formula, space group, case, method, remark, result
CaCdTi4O8, Amm2, -, BEEF-vdW, -, density of states within about 0.4 eV of the Fermi energy 0.461 states/eV per atom
Au6Mn5, Immm, at 4 GPa, GGA-PBEsol, -, density of states within about 0.4 eV of the Fermi energy 0.563 states/eV per atom; spin polarization near the Fermi level 2.74 %; maximum spin magnetic moment on a single atom 3.687 μ_B
CoCu3O8Pd4, R-3m, -, r²SCAN, -, density of states within about 0.4 eV of the Fermi energy 0.425 states/eV per atom; spin polarization near the Fermi level -23.90 %; maximum spin magnetic moment on a single atom 0.792 μ_B
CoMgMnPt, P-42m, "(100) biaxial strain, ε = +2%", r²SCAN+rVV10, -, density of states within about 0.4 eV of the Fermi energy 0.632 states/eV per atom; spin polarization near the Fermi level -40.36 %; maximum spin magnetic moment on a single atom 3.769 μ_B
NbSeTe, P1, -, DFT-LDA, -, density of states within about 0.4 eV of the Fermi energy 0.600 states/eV per atom
Ti10B5CSi4, Pm, -, GGA-PBEsol, -, density of states within about 0.4 eV of the Fermi energy 0.489 states/eV per atom
HfSe6Te2Zr3, P3m1, pressurized to 4.5 GPa, optB88-vdW, -, density of states within about 0.4 eV of the Fermi energy 0.239 states/eV per atom
Nb2SSeTe2, P3m1, "(0001) biaxial strain, ε = +1%", HISS+SOC, -, density of states within about 0.4 eV of the Fermi energy 0.465 states/eV per atom
O5PW, C2/c, -, HSE, -, density of states within about 0.4 eV of the Fermi energy 0.254 states/eV per atom
HfZr7C4P, R3m, -, LAK, -, density of states within about 0.4 eV of the Fermi energy 0.347 states/eV per atom
GaPd6Zr, Amm2, "(001) biaxial strain, ε = +0.5%", r²SCAN, -, density of states within about 0.4 eV of the Fermi energy 0.404 states/eV per atom; strain energy per atom 0.666 meV per atom; mean in-plane stress σ∥ (positive = tensile) 1.397 GPa
STaTe, F-43m, -, HSE, -, density of states within about 0.4 eV of the Fermi energy 0.536 states/eV per atom
Ni3AgCu4In4, P3m1, -, r²SCAN-L, -, density of states within about 0.4 eV of the Fermi energy 0.448 states/eV per atom
Sn2GeTeSe3, P1, P1 order with 42% unlike pairs, HSE, -, density of states within about 0.4 eV of the Fermi energy 0.287 states/eV per atom
Ga9Mn3Y, C2/m, "under uniaxial strain of +3% in the [001] direction, other dimensions fixed", r²SCAN, -, density of states within about 0.4 eV of the Fermi energy 0.441 states/eV per atom; spin polarization near the Fermi level -26.24 %; maximum spin magnetic moment on a single atom 3.383 μ_B
La5Cd2Sn, I4/mcm, on the lattice of La5Zn2Sn, r²SCAN, -, density of states within about 0.4 eV of the Fermi energy 1.139 states/eV per atom
Al6CoPtRh4, P4/mmm, -, DFT-LDA, -, density of states within about 0.4 eV of the Fermi energy 0.340 states/eV per atom; maximum spin magnetic moment on a single atom 0.000 μ_B
Ta4VW, Pmmm, -, LAK, -, density of states within about 0.4 eV of the Fermi energy 1.145 states/eV per atom
HfSc2Zn6Zr3, I4mm, "(001) biaxial strain, ε = +2%", r²SCAN+SOC, -, density of states within about 0.4 eV of the Fermi energy 0.655 states/eV per atom
Ba3HfO9Sc2, P-3m1, -, MVS, -, density of states within about 0.4 eV of the Fermi energy 0.797 states/eV per atom
GaHgVZn, Pmmm, -, r²SCAN, -, density of states within about 0.4 eV of the Fermi energy 0.456 states/eV per atom
molybdenum diphosphide, Pa-3, -, WC, "doubtful: the run may have ended in a false, metastable or unconverged electronic or spin state", density of states within about 0.4 eV of the Fermi energy 1.583 states/eV per atom; maximum spin magnetic moment on a single atom 0.000 μ_B
C24H12Cl4N4O2S8, P-1, pressurized to 6 GPa, rVV10, -, density of states within about 0.4 eV of the Fermi energy 0.068 states/eV per atom
GaInTi10Zn8, I4/mmm, -, WC, -, density of states within about 0.4 eV of the Fermi energy 0.985 states/eV per atom
FeZrF6, P4/mmm, P4/mmm order with 33% unlike pairs, GGA-PBEsol, -, density of states within about 0.4 eV of the Fermi energy 0.401 states/eV per atom; spin polarization near the Fermi level -78.06 %; maximum spin magnetic moment on a single atom 3.621 μ_B; relative energy vs. Fm-3m ordering 143.4 meV per atom
FeHg, P4/mmm, -, DFT-LDA, not the ground state, density of states within about 0.4 eV of the Fermi energy 1.720 states/eV per atom; maximum spin magnetic moment on a single atom 2.719 μ_B
Ag3Pt12Sn, P4/mmm, cell parameters taken from Ni12Ag3Sn, TM, -, density of states within about 0.4 eV of the Fermi energy 0.546 states/eV per atom
As2Ga3P, C2/m, "C2/m-ordered, unlike-pair fraction 56%", HSE, -, density of states within about 0.4 eV of the Fermi energy 0.397 states/eV per atom
Nb2TaTe8W, Imm2, -, rev-vdW-DF2, -, density of states within about 0.4 eV of the Fermi energy 0.648 states/eV per atom
Ag2Cu2O3, I41/amd, -, MS1, doubtful, density of states within about 0.4 eV of the Fermi energy 0.448 states/eV per atom; maximum spin magnetic moment on a single atom 0.000 μ_B
BaRhSi, P213, "(110) biaxial strain, ε = -3%", DFT-LDA, -, density of states within about 0.4 eV of the Fermi energy 0.677 states/eV per atom
Ni2GeS4, Fd-3m, -1.5% biaxial strain in the (001) plane, optB88-vdW, -, density of states within about 0.4 eV of the Fermi energy 0.690 states/eV per atom